Calculated properties

Formula & Symmetry & Case & Method & Remark & Result \\
\hline
Co₃ZrB₂ & P6/mmm & uniaxially strained by +2% along [112̄0] & DFT (PBEsol) & - & density of states within about 0.2 eV of the Fermi energy 0.539 states/eV per atom; uniaxial normal stress (compression negative) 5.990 GPa \\
Au₃InO₂ & R3̄m & - & PBE+U & doubtful & density of states within about 0.2 eV of the Fermi energy 0.043 states/eV per atom \\
ordered GaP₀.₅Sb₀.₅ & R3m & (0001) biaxial strain, ε = -3% & DFT (PBEsol) & - & density of states within about 0.2 eV of the Fermi energy 0.069 states/eV per atom; elastic strain energy 20.79 meV atom⁻¹; mean biaxial stress (tension positive) -4.644 GPa \\
Pb2Ti2P3Cl3 & P-6m2 & - & WC & - & density of states within about 0.2 eV of the Fermi energy 0.404 states/eV per atom \\
SnSi₃C₂Ge₂ & Pm & (010) biaxial strain, ε = -0.8% & GFN1-xTB (tight binding) & - & density of states within about 0.2 eV of the Fermi energy 0.031 states/eV per atom; elastic strain energy 1.569 meV atom⁻¹; mean biaxial stress (tension positive) -1.891 GPa \\
titanium disulfide & P3̄m1 & ε = +2.25% along [112̄0], all other strain components zero & DFT-LDA & doubtful & density of states within about 0.2 eV of the Fermi energy 0.190 states/eV per atom \\
CSi5 & I-4m2 & +2.25% shear strain between [100] and [001] & DFT (PBE) & - & density of states within about 0.2 eV of the Fermi energy 0.057 states/eV per atom \\
NaYAsBr & P4/mmm & -1% biaxial strain in the (001) plane & DFT-LDA & doubtful & density of states within about 0.2 eV of the Fermi energy 0.034 states/eV per atom \\